Computed values

| compound | system | method | remark | result |
|---|---|---|---|---|
| clean (100)-oriented TiC surface | reaction Hf(NEtMe)4 → C12H31HfN4* + H* (by C-H scission; Hf(NEtMe)4 = tetrakis(ethylmethylamido)hafnium), 1.21 nm² slab cell, gas phase at 10 Pa | transition-state theory on r2SCAN+rVV10 | this method missed its lab check on sticking probabilities; crowded by its periodic images | log10 of the pre-exponential factor for the reaction from the adsorbed state in s⁻¹ at 250 °C 14.6; log10[k(250 °C)/s⁻¹] for the adsorbed precursor state reacting 4.6 |
| amorphous MoO3 with 4.1 OH per nm² (a model of molybdenum's native oxide) | reaction O-[C3H9Si]* + Ru(EtCp)2 → O-Ru(EtCp)* + [C3H9Si]EtCp (Ru(EtCp)2 = bis(ethylcyclopentadienyl)ruthenium) at a full inhibitor layer of (dimethylamino)trimethylsilane (bound by SiMe3(NMe2) + H* → SiC3H9* + C2H7N; 2.7 per nm²), less one molecule per cell,, 1.46 nm² cell, gas at 10 Pa | transition-state theory on r2SCAN+rVV10 | not checked against measurements; a lower path may exist; a structure isn't fully relaxed; from a constrained structure, not a true saddle; its electronic state is in doubt; one patch of a glass that a learned potential made; with estimated vibrations | log10 of the pre-exponential factor for the reaction from the adsorbed state in s⁻¹ at 250 °C 13.2; log10[k(250 °C)/s⁻¹] for the adsorbed precursor state reacting -41.6 |
| bare W(110) | reaction MoOF4 → MoF4* + O* at a full inhibitor layer of butanethiol (bound by BuSH → C4H9S* + ½ H2; 6.1 per nm²), 1.48 nm² cell, gas at 10 Pa | transition-state theory on r2SCAN+rVV10 | not checked against measurements; from a constrained structure, not a true saddle; the adsorbed precursor is ionized, so this holds only at about one per cell; the inhibitors move aside, over an unknown barrier; the top may be a constrained point on the way into the layer; with estimated vibrations | log10 of the pre-exponential factor for the reaction from the adsorbed state in s⁻¹ at 400 °C 12.2; log10[k(400 °C)/s⁻¹] for the adsorbed precursor state reacting -0.2 |
| clean (100)-oriented TiN surface | reaction [C8H17S]* + Ru(EtCp)2 → EtCp* + [C8H17S]Ru(EtCp) (Ru(EtCp)2 = bis(ethylcyclopentadienyl)ruthenium) at a full inhibitor layer of 1-octanethiol (bound by OctSH → C8H17S* + ½ H2; 5.6 per nm²), less one molecule per cell,, 1.78 nm² slab cell, gas phase at 10 Pa | transition-state theory on r2SCAN+rVV10 | not checked against measurements; from a constrained structure, not a true saddle; the reference layer relaxed to a lower form; with estimated vibrations | log10 of the pre-exponential factor for the reaction from the adsorbed state in s⁻¹ at 250 °C 13.5; log10[k(250 °C)/s⁻¹] for the adsorbed precursor state reacting -63.6 |
| non-crystalline SiO2 with 4.1 surface OH groups per square nanometer | reaction O-[C3H9Si]* + TiBr4 → O-TiBr3* + [C3H9Si]Br at a full inhibitor layer of (dimethylamino)trimethylsilane (bound by SiMe3(NMe2) + H* → SiC3H9* + C2H7N; 2.8 per nm²), less one molecule per cell,, 1.45 nm² slab cell, gas phase at 10 Pa | transition-state theory on r2SCAN+rVV10 | not checked against measurements; one patch of a glass that a learned potential made; the slab has a lower form; with estimated vibrations | log10 of the pre-exponential factor for the reaction from the adsorbed state in s⁻¹ at 400 °C 12.8; log10[k(400 °C)/s⁻¹] for the adsorbed precursor state reacting -1.1 |
| amorphous HfO2 with 6.7 OH per nm² | reaction O-H* + HfCl4 → O-HfCl3* + HCl at a full inhibitor layer of pinacolborane (bound by HBpin + H* → BC6H12O2* + H2; 3.3 per nm²), 1.19 nm² cell, gas at 10 Pa | transition-state theory on r2SCAN+rVV10 | not checked against measurements; from a constrained structure, not a true saddle; one patch of a glass that a learned potential made; the true top may be higher; with estimated vibrations | log10 of the pre-exponential factor for the reaction from the adsorbed state in s⁻¹ at 250 °C 11.4; log10[k(250 °C)/s⁻¹] for the adsorbed precursor state reacting -5.1 |
| hydroxyl-covered wurtzite ZnO(0001) (bridging OH coverage 5.6 nm⁻²) | reaction Hf(NMe2)4 → Hf(NMe2)3* + NMe2* (Hf(NMe2)4 = tetrakis(dimethylamido)hafnium) at a full inhibitor layer of (dimethylamino)trimethylsilane (bound by SiMe3(NMe2) + H* → SiC3H9* + C2H7N; 2.8 per nm²), less one molecule per cell,, 1.44 nm² slab cell, gas phase at 10 Pa | transition-state theory on r2SCAN+rVV10 | not checked against measurements; a lower path may exist; a surface atom is drawn up, over an unknown barrier; from a constrained structure, not a true saddle; the polar slab has an unscreened field; the top may be a constrained point on the way into the layer; with estimated vibrations | log10 of the pre-exponential factor for the reaction from the adsorbed state in s⁻¹ at 250 °C 13.1; log10[k(250 °C)/s⁻¹] for the adsorbed precursor state reacting -3.1 |
| pristine Cu(110) | reaction MoO2Cl2 → MoO2Cl* + Cl* at a full inhibitor layer of aniline (bound by aniline → C6H6N* + ½ H2; 3.7 per nm²), 1.08 nm² slab cell, gas phase at 10 Pa | transition-state theory on r2SCAN+rVV10 | not checked against measurements; an inhibitor lifts off the surface, over an unknown barrier; from a constrained structure, not a true saddle; includes a rearrangement of the surface; the inhibitors move aside, over an unknown barrier; the top may be a constrained point on the way into the layer; with estimated vibrations | log10 of the pre-exponential factor for the reaction from the adsorbed state in s⁻¹ at 400 °C 12.2; log10[k(400 °C)/s⁻¹] for the adsorbed precursor state reacting 2.5 |
| pristine Rh(111) | reaction HfCl4 → HfCl3* + Cl* at a full inhibitor layer of (dimethylamino)trimethylsilane (bound by SiMe3(NMe2) → SiC5H14N* + ½ H2; 2.0 per nm²), 0.99 nm² slab cell, gas phase at 10 Pa | transition-state theory on r2SCAN+rVV10 | not checked against measurements; from a constrained structure, not a true saddle; r2SCAN+rVV10's magnetism here may be an artefact; the inhibitors move aside, over an unknown barrier; the rate leaves out the wait in a deeper state, so may be far too fast; the top may be a constrained point on the way into the layer; with estimated vibrations | log10 of the pre-exponential factor for the reaction from the adsorbed state in s⁻¹ at 250 °C 12.5; log10[k(250 °C)/s⁻¹] for the adsorbed precursor state reacting 7.5 |
| bare Pt(111) | reaction Hf(NMe2)4 → Hf(NMe2)3* + NMe2* (Hf(NMe2)4 = tetrakis(dimethylamido)hafnium) at a full inhibitor layer of butanal (bound by butanal → C4H7O* + ½ H2; 5.4 per nm²), 1.67 nm² cell, gas at 10 Pa | transition-state theory on r2SCAN+rVV10 | not checked against measurements; from a constrained structure, not a true saddle; the reference layer relaxed to a lower form; with estimated vibrations | log10 of the pre-exponential factor for the reaction from the adsorbed state in s⁻¹ at 250 °C 7.9; log10[k(250 °C)/s⁻¹] for the adsorbed precursor state reacting -24.8 |
| wz-CoO(0001) with 5.7 bridging OH nm⁻², as a model of the native oxide on cobalt | reaction HfCl4 → HfCl3* + Cl* at a full inhibitor layer of (dimethylamino)trimethylsilane (bound by SiMe3(NMe2) + H* → SiC3H9* + C2H7N; 2.8 per nm²), 1.40 nm² slab cell, gas phase at 10 Pa | transition-state theory on r2SCAN+rVV10 | not checked against measurements; with estimated vibrations | log10 of the pre-exponential factor for the reaction from the adsorbed state in s⁻¹ at 250 °C 11.7; log10[k(250 °C)/s⁻¹] for the adsorbed precursor state reacting -1.9 |
| disordered RuO2 on Ru(0001) with an OH density of 3.8 nm⁻² (ruthenium native-oxide model) | reaction Ru(EtCp)2 → C14H17Ru* + H* (by C-H scission, on the surface's metal atoms; Ru(EtCp)2 = bis(ethylcyclopentadienyl)ruthenium) at a full inhibitor layer of (dimethylamino)trimethylsilane (bound by SiMe3(NMe2) + H* → SiC3H9* + C2H7N; 2.5 per nm²), less one molecule per cell,, 1.57 nm² slab cell, gas phase at 10 Pa | transition-state theory on r2SCAN+rVV10 | not checked against measurements; from a constrained structure, not a true saddle; one patch of a glass that a learned potential made; with estimated vibrations | log10 of the pre-exponential factor for the reaction from the adsorbed state in s⁻¹ at 250 °C 13.5; log10[k(250 °C)/s⁻¹] for the adsorbed precursor state reacting 7.1; log10 of forward reaction events per site per second at 250 °C, disregarding the reverse reaction 0.6 |
| pristine Co(0001) | reaction CoCp(CO)2 → Co(CO)2* + C5H5* (CoCp(CO)2 = dicarbonyl(cyclopentadienyl)cobalt) at a full inhibitor layer of acetylacetone (enol) (bound by Hacac → C5H7O2* + ½ H2; 2.7 per nm²), 1.47 nm² slab cell, gas phase at 10 Pa | transition-state theory on r2SCAN+rVV10 | not checked against measurements; a higher saddle may lie on the way; an unconfirmed saddle; the inhibitors move aside, over an unknown barrier; with estimated vibrations | log10 of the pre-exponential factor for the reaction from the adsorbed state in s⁻¹ at 250 °C 11.6; log10[k(250 °C)/s⁻¹] for the adsorbed precursor state reacting -12.8 |
| Si(100)-(2×1), with one H on each dimer atom | reaction MoOCl4 → MoOCl3* + Cl* (opening one of the surface's Si-Si bonds), 1.18 nm² cell, gas at 10 Pa | transition-state theory on r2SCAN+rVV10 | this method missed its lab check on sticking probabilities; a higher saddle may lie on the way; a spin crossing wasn't calculated; an electron probably moves on adsorption; an unconfirmed saddle; from a constrained structure, not a true saddle; its electronic state is in doubt; the path was followed in a higher electronic state | log10 of the pre-exponential factor for the reaction from the adsorbed state in s⁻¹ at 250 °C 13.1; log10[k(250 °C)/s⁻¹] for the adsorbed precursor state reacting 4.0 |
| Si0.5Ge0.5(100) with OH on each dimer's Si and H on its Ge, on alternate sides of the row | reaction MoO2Cl2 → MoOCl2(H)* + O* (in which the surface's Si-Ge bond parts, with what it took from the surface in brackets) at a full inhibitor layer of (dimethylamino)trimethylsilane (bound by SiMe3(NMe2) + H* → SiC3H9* + C2H7N; 3.3 per nm²), less one molecule per cell,, 1.22 nm² slab cell, gas phase at 10 Pa | transition-state theory on r2SCAN+rVV10 | not checked against measurements; a structure isn't fully relaxed; from a constrained structure, not a true saddle; one random arrangement of the alloy; with estimated vibrations | log10 of the pre-exponential factor for the reaction from the adsorbed state in s⁻¹ at 400 °C 12.7; log10[k(400 °C)/s⁻¹] for the adsorbed precursor state reacting 2.6 |
| pristine Ru(0001) | reaction Hf(MeCp)2Me2 → C14H19Hf* + H* (by C-H scission; Hf(MeCp)2Me2 = dimethylbis(methylcyclopentadienyl)hafnium) at a full inhibitor layer of butanethiol (bound by BuSH → C4H9S* + ½ H2; 5.7 per nm²), 1.57 nm² slab cell, gas phase at 10 Pa | transition-state theory on r2SCAN+rVV10 | not checked against measurements; from a constrained structure, not a true saddle; with estimated vibrations | log10 of the pre-exponential factor for the reaction from the adsorbed state in s⁻¹ at 250 °C 11.2; log10[k(250 °C)/s⁻¹] for the adsorbed precursor state reacting -41.7 |
| amorphous Al2O3 surface with 7.2 F atoms per nm² | reaction [C6H7N]* + MoCl5 → [C6H7N]·MoCl5 at a full inhibitor layer of aniline (bound by aniline → aniline*; 0.9 per nm²), 1.11 nm² slab cell, gas phase at 10 Pa | transition-state theory on r2SCAN+rVV10 | not checked against measurements; one patch of a glass that a learned potential made; the slab has a lower form; with estimated vibrations | log10 of the pre-exponential factor for the reaction from the adsorbed state in s⁻¹ at 400 °C 13.2; log10[k(400 °C)/s⁻¹] for the adsorbed precursor state reacting 3.6 |
| hexagonal-phase La2O3(0001) hydroxylated to 10.0 OH groups/nm² | reaction MoO2Cl2 → MoO2Cl* + Cl* at a full inhibitor layer of aniline (bound by aniline + OH* → C6H6N* + H2O; 3.3 per nm²), less one molecule per cell,, 1.20 nm² slab cell, gas phase at 10 Pa | transition-state theory on r2SCAN+rVV10 | not checked against measurements; from a constrained structure, not a true saddle; the slab has a lower form; the surface has many forms, and lower ones may exist; with estimated vibrations | log10 of the pre-exponential factor for the reaction from the adsorbed state in s⁻¹ at 400 °C 14.3; log10[k(400 °C)/s⁻¹] for the adsorbed precursor state reacting 11.4 |
| pristine Mo(110) | reaction Si(NCO)4 → Si(NCO)3* + NCO* at a full inhibitor layer of butanethiol (bound by BuSH → C4H9S* + ½ H2; 5.9 per nm²), 1.54 nm² slab cell, gas phase at 10 Pa | transition-state theory on r2SCAN+rVV10 | not checked against measurements; from a constrained structure, not a true saddle; the inhibitors move aside, over an unknown barrier; the top may be a constrained point on the way into the layer; with estimated vibrations | log10 of the pre-exponential factor for the reaction from the adsorbed state in s⁻¹ at 250 °C 7.6; log10[k(250 °C)/s⁻¹] for the adsorbed precursor state reacting -20.3 |
| amorphous TiO2 with 4.1 OH per nm² | reaction O-[C3H9Si]* + TiCl4 → O-TiCl3* + [C3H9Si]Cl at a full inhibitor layer of (dimethylamino)trimethylsilane (bound by SiMe3(NMe2) + H* → SiC3H9* + C2H7N; 3.4 per nm²), less one molecule per cell,, 1.46 nm² cell, gas at 10 Pa | transition-state theory on r2SCAN+rVV10 | not checked against measurements; one patch of a glass that a learned potential made; with estimated vibrations | log10 of the pre-exponential factor for the reaction from the adsorbed state in s⁻¹ at 250 °C 13.1; log10[k(250 °C)/s⁻¹] for the adsorbed precursor state reacting -0.2 |
| pristine NiSi(010) in the Pnma setting, where b is the smallest lattice parameter | reaction MoO2Cl2 → MoO2Cl2* (between the inhibitors) at a full inhibitor layer of butanethiol (bound by BuSH → C4H9S* + H*; 4.4 per nm²), less one molecule per cell,, 1.13 nm² slab cell, gas phase at 10 Pa | transition-state theory on r2SCAN+rVV10 | not checked against measurements; from a constrained structure, not a true saddle; the reference layer relaxed to a lower form; the slab has a lower form; the top may be a constrained point on the way into the layer; with estimated vibrations | log10 of the pre-exponential factor for the reaction from the adsorbed state in s⁻¹ at 400 °C 12.2; log10[k(400 °C)/s⁻¹] for the adsorbed precursor state reacting 9.7 |